With dielectric-dependent range-separated hybrid r²SCAN, we obtain for substitutional Sn on the Ge site in a freestanding puckered GeSe monolayer a most stable charge state for E$_F$ at midgap of 0.00 e and a unique stable charge state of 0.00 e.
With r2SCAN, we obtain for an Ag dopant on a Sc site in L12 scandium trialuminide in Pm$\bar{3}$m, no. 221 (remark: not checked against measurements) a relaxation volume ΔV$_{rel}$ of 0.3 Å³, a strain derivative of the formation energy under tensile biaxial strain in the (001) plane of -3 meV/% and a strain derivative of the defect formation energy under uniaxial tension along [100] of -1 meV/%.